Calculated properties

Crystal  Case  Method  Remark  Result
monoclinic As2Se3  S-on-Se substitution (S_{Se}), site 4e (2 × As, mean bond length 2.41 Å)  HSE06  -  only stable charge 0.00 e
gas-phase electron–InH2 collision process yielding the InH⁺ fragment ion, a neutral H atom and 2 free electrons  -  ωB97M-V//ωB97X-D3(BJ)  not checked against measurements  thermochemical threshold energy at 0 K 9.48 eV
the gas-phase dissociation Pt(cod)⁻ → Pt⁻ + cod  cod: 1,5-cyclooctadiene  ωB97M-V//ωB97X-D3(BJ)  not checked against measurements  dissociation energy at 0 K 1.09 eV
AlMe3 adsorbed on amorphous Al2O3 with 7.2 F per nm²  coverage 0.90 per nm², reacted: split into AlC2H6 (on F) and CH3 (on Al), 1 Al-C bond opened  HSE06-D3//r2SCAN+rVV10  not checked against measurements; one small patch, and a learned potential made the glass; counts from the monomer, though the vapour can be largely dimers; the surface is metastable, as it has a lower form; other products may be lower  reactive adsorption energy from the gas (negative if exothermic) -2.07 eV
gaseous WCpH2⁺  triplet, cation of: (cyclopentadienyl)dihydridotungsten  r2SCAN-D4//ωB97X-D3(BJ)  the singlet is spin-contaminated, so the true gap is probably about twice this  electronic energy of the singlet relative to the triplet 0.24 eV
Co(CH3CH(CH3)NC(CH2)NCH(CH3)CH3) adsorbed on Si-terminated CoSi2(111)  -  rev-vdW-DF2  this method missed its lab check  formation energy (against Co(s), CH4(g), NH3(g) and H2(g)) 5.73 eV
gas-phase reaction LaCp3(NCMe) → LaCp3 + MeCN  NCMe: acetonitrile  PBE0-D3(BJ)  -  La-N distance to the leaving ligand in the reactant 2.675 Å; total Wiberg-Mayer bond order to the leaving ligand 0.32; relaxed force constant of the bond that breaks 49 N/m; Bader charge on the leaving ligand in the reactant 0.02 e; electronic dissociation energy to unrelaxed fragments 73 kJ/mol
an adlayer of SiH on Si-terminated HfSi(210) (axes b < c < a)  1.07 nm² cell  RPBE//rev-vdW-DF2  not checked against measurements; lies above a mixture of thinner and denser layers in rev-vdW-DF2  mean formation energy per adsorbate (5.6 per nm², against SiH4(g) and H2(g)) -0.08 eV